PaSb (Fm-3m) by DFT (PBEsol) => mass density 10.38 g cm⁻³, DOS(E$_{F}$) 1.48 per eV per atom
Ba$_{2}$Pt$_{3}$O$_{8}$ (R-3m) by Boltzmann equation in r2SCAN => off-diagonal fraction κ$_{OD}$/κ$_{L}$ at 300 K (BTE, r2SCAN) 2 %, direction-averaged lattice contribution to the thermal conductivity at 300 K from Boltzmann transport theory at the r2SCAN level 12.17 W m⁻¹ K⁻¹